MgCrO4 (Cmcm), on the lattice of MgMoO4 by hybrid DFT (HSE06) → calculated energy gap 3.54 eV
ordered Mg0.75Zn0.25Se0.5Te0.5 (R3m), on the lattice of Cd3ZnSe2Te2 by DFT (r2SCAN) (remark: without LO-TO splitting) → maximum zone-center phonon frequency (no LO-TO splitting) 296 cm-1
YAl2CNO (R-3m), on the lattice of ScAl2CNO by DFT (r2SCAN) → lowest q = 0 optical phonon frequency ν_opt (minus sign if imaginary) 97.38 cm-1
ordered Mg0.5Cd0.25Zn0.25Se0.5S0.5 (C2) by DFT (r2SCAN) → electron effective mass 0.20 m₀
Au3NbSeTe3 (R3m) by DFT (r2SCAN) → unit-cell edge length a 8.705 angstrom, cell length c 11.02 angstrom, crystal density 7.896 g/cm3, mean nearest-neighbour distance 2.616 angstrom
L12 CrPd3 by r2SCAN+rVV10 (remark: not the ground state) → mean atomic volume 14.5 Å3/atom
Sm6IrO12 (R-3) by DFT-PBEsol (remark: doubtful) → largest local magnetic moment (spin contribution) 4.827 μB
3R-CuAlO2, -2% biaxial strain in the (11-20) plane by HSE06+BSE → ground-state direct-exciton binding energy 0.518 eV, E_opt (first bright exciton) 3.585 eV, refractive index at 589 nm including excitonic effects 2.467
zinc blende AlP by mBJ → calculated min. direct gap 4.177 eV; vs observed: smallest direct gap = 3.6 eV (cubic, 4.2 K, at Γ point)
BaZn2AgGe (I4mm), on the lattice of BaMg2AgGe by vdW-DF-C09 → D(E) averaged from about 0.2 eV below to about 0.2 eV above EF 0.422 states/eV per atom
Ba2SrSc (Pmmm) by DFT (r2SCAN) → mean atomic volume 47.5 Å3/atom
Ta2WMo2 (I4mm) by r2SCAN+SOC → enthalpy of formation -0.18 eV per atom
SrCa2S3 (P-3m1) by PET-OMat-S+D3(BJ) (machine-learned potential) → bulk modulus B0 58 GPa
LaMn2Ge2N (Cmmm) by hybrid DFT (HSE06) → calculated energy gap 0.00 eV
Ni5GeAl (P4/mmm) by DFT (r2SCAN) → crystal density 7.767 g/cm3, mean nearest-neighbour distance 2.396 angstrom, unit-cell edge length a 3.650 angstrom, cell length c 6.306 angstrom, mean distance d_avg of the 8 nearest atoms from the Al site 2.373 angstrom
TiSi4C5 (Cm) by DFT-PBEsol → mean distance d_avg of the 4 nearest atoms from the Ti site 2.232 angstrom
ordered Ba0.75Ca0.25S (P4/mmm) by DFT-PBEsol → electron effective mass 0.44 m₀
Zr8AgAuIn2 (C2/m), +3% biaxial strain in the (001) plane by OFR2 → mean atomic volume 21.6 Å3/atom
Pb3In2O5Se (P4/mmm) by DFT (LDA) (remark: without LO-TO splitting) → maximum zone-center phonon frequency (no LO-TO splitting) 701 cm-1
HfRhNiCu (Pmmm), -0.8% biaxial strain in the (001) plane by DFT (r2SCAN) → D(E) averaged from about 0.2 eV below to about 0.2 eV above EF 0.268 states/eV per atom, avg. Fermi velocity vF 3.064 10⁵ m/s, energy relative to the unstrained structure 1.749 meV/atom, average of the two in-plane principal stresses (tension taken as positive) -2.574 GPa
Pd2PtAg (P4/mmm) by DFT-PBEsol (remark: without LO-TO splitting) → maximum zone-center phonon frequency (no LO-TO splitting) 205 cm-1
Ba2RhPd (R3m), +2.25% uniaxial strain along [1-100] by optB88-vdW → D(E) averaged from about 0.2 eV below to about 0.2 eV above EF 0.679 states/eV per atom, avg. Fermi velocity vF 2.596 10⁵ m/s
TlCu2Bi (Pmmn) by HSEsol (remark: without LO-TO splitting) → maximum zone-center phonon frequency (no LO-TO splitting) 205 cm-1
Cd4Zn2Se3STe2 (C2) by GW (G0W0 from r2SCAN) → calculated energy gap 1.51 eV